DFT results

ZrSi2O6 in C222, no. 21, at 3 GPa; rigid-ion Morse (force field); cell volume per atom 17 Å3/atom
InScP2 in P4/mmm, no. 123; DFT (LDA); formation energy -0.7 eV/atom
PtPdCo in P3m1, no. 156, on the lattice of CoPdNi; DFT (LDA); magnetic moment per atom 0.8 μB/atom
AlNiPtCo in Pmmm, no. 47; DFT (r2SCAN) (remark: doubtful: it includes the strain energy of another functional's geometry); formation energy -0.5 eV/atom
Pb3ZrNb2O9 in Pm; MACE-MPA-0 (machine-learned potential); B0 102 GPa
CoCuMg14O16 in P4/mmm, no. 123, -4.5% biaxial strain in the (001) plane, other dimensions held; DFT (PBEsol); strain energy per atom 55.28 meV atom⁻¹; mean in-plane stress σ∥ (positive = tensile) -23.44 GPa
ScInAl2N4 in P3m1; HSE03; calculated minimum direct band gap 2.486 eV
Ge3Si in P3m1, no. 156, -1.5% biaxial strain in the (0001) plane; DFT (PBEsol); strain energy per atom 6.014 meV atom⁻¹; mean in-plane stress σ∥ (positive = tensile) -2.964 GPa
WSeTe, sheet, +1% biaxial strain in its plane; PET-OMat-S (machine-learned potential); lowest zone-center optical phonon frequency (negative if imaginary) 135.7 1/cm
Ti2NbCo8Cu in Pmm2; DFT (r2SCAN); cell volume per atom 12 Å3/atom
Rh4ZnMgO8 in F-43m, no. 216; PBEsol+U; conduction-band effective mass 0.56 m0
GeSi3C3Sn in P3m1, no. 156, +1% biaxial strain in the (0001) plane; DFT (LDA); average DOS within approximately ±0.4 eV of the Fermi level 0.143 states/eV per atom